O3 adsorbed on fluorinated monoclinic HfO2(001), with 7.6 bridging F per nm², coverage 0.95 per nm², intact / r2SCAN+rVV10 (remark: one of several forms of this termination; the surface is metastable, as it has a lower form) / shortest bond from adsorbate O to surface Hf: 2.40 Å / largest change in O-O bond length on adsorption: 0.023 Å